Computed values

In-Zn-O in the amorphous phase (In:Zn at. ratio 5:1), O atom (bonded to 3 In and 1 Zn; 3.14 Å from the defect) at an O vacancy with one H 4.1 Å away (charge +1; as H on metal; the missing O was bonded to 4 In; the metals nearest to the vacant site are In at 2.2 Å, In at 2.3 Å, In at 2.5 Å, In at 2.7 Å and Zn at 2.9 Å)
functional: LAK on r2SCAN geometries
remark: such values missed their lab check; a learned potential made the glass
¹⁷O C_Q: 2.46 MHz

amorphous In-Ga-Zn-O (In:Ga:Zn = 2:3:1), O atom (bonded to 2 In and 1 Ga; 3.22 Å from the defect) at interstitial H (charge -1; as H on metal; nearest metals Ga at 1.7 Å, Zn at 1.8 Å, Ga at 2.7 Å, Ga at 3.1 Å and In at 3.2 Å)
functional: r2SCAN meta-GGA
remark: such values missed their lab check; a learned potential made the glass; usually not the lowest form at this charge
¹⁷O C_Q: 4.15 MHz
asymmetry ηQ of the quadrupole coupling tensor: 0.31